DFT results

The reaction GeH2(g) → GeH2* (addition to dangling bonds; the Ge atom bridges the two sites) at neighbouring atoms of two dimers in one row (bare Si and bare Si) on clean silicon (001) surface with a 2×1 reconstruction (2.36 nm² surface cell) was studied in r2SCAN+rVV10 (remark: a state with two lone dangling bonds may have a lower, spin-polarized form), where its difference in zero-point energy between the product and the separated reactants (product minus reactants) equals 0.15 eV.
Within r2SCAN+rVV10, the etch step (*Ge)(*GeF)(*Si)SiF + F2(g) → (*Ge)(*GeF)SiF2 + *SiF (F2 breaking the Si-Si back bond) on (2×1)-reconstructed Si$_{0.5}$Ge$_{0.5}$(100) surface with each dimer atom terminated by one fluorine atom (scission of the 2.35 Å bond at the Si center initially coordinated by one F (1.59 Å), one Si (2.35 Å) and two Ge (2.39, 2.47 Å), 1.22 nm² cell) (remark: one random arrangement of the alloy) is found to have a ΔE$_{ZPE}$ for forming the product from the separated reactants of 0.08 eV.